First-principles data

Within PBEsol on r2SCAN+rVV10 geometries, perovskite BaZrO3 with 1 La for Ba and 1 Li for Ba in 8 formula units (lowest arrangement found, stress-free, space group Pm, pseudocubic axes a ≤ b ≤ c) (remark: not checked against measurements) is found to have an a-axis Born effective charge averaged over the Ba atoms of 2.66 e, a ⟨Z*bb⟩ of Ba of 2.69 e, an average Born effective charge of Ba along the c axis of 2.77 e, an a-axis Born effective charge averaged over the Li atoms of 1.18 e, a ⟨Z*bb⟩ of Li of 1.14 e and an average Born effective charge of Li along the c axis of 1.02 e.